{"compound": "SiGe (F-43m) with V on 3.12% of the Si sites (7.3×10²⁰ cm⁻³)", "system": "ordered alloy, periodic array of neutral dopants, at the undoped r2SCAN lattice, no spin-orbit coupling", "method": "HSE06 on r2SCAN geometries", "remark": "not checked against measurements", "mean energy of the majority-spin V d level in the valence band relative to the VBM [eV]": -1.05, "bottom of the majority-spin V d level in the valence band (above the valence band edge) [eV]": -1.05, "top of the majority-spin vanadium d level in the valence band, referenced to the valence band top [eV]": -1.05, "V d level filling (majority spin, valence band) [%]": 100, "share on V of the majority-spin V d level in the valence band [%]": 30}